Calculated properties

Within GGA-PBEsol, tetragonal Ga2AlAs3 in I-4m2, #119 is found to have a mass per unit volume of 4.755 g/cm3, a ⟨d_NN⟩ of 2.454 Å, an a-axis lattice constant of 4.014 Å, a c lattice constant of 16.96 Å and a mean bond length between the As site and its 4 nearest neighbours of 2.455 Å.